First-principles data

When an O atom (bonded to 3 In and 1 Zn; 2.17 Å from the defect) at interstitial H (charge +1; as a hydroxyl; nearest metals Zn at 2.4 Å, Zn at 2.5 Å, In at 2.7 Å, In at 2.7 Å and Zn at 3.0 Å) in amorphous indium-zinc oxide (1:2 In:Zn) is calculated with LAK on r²SCAN geometries (remark: such values missed their lab check; a learned potential made the glass), the nuclear quadrupole coupling constant C_Q of ¹⁷O is 1.84 MHz.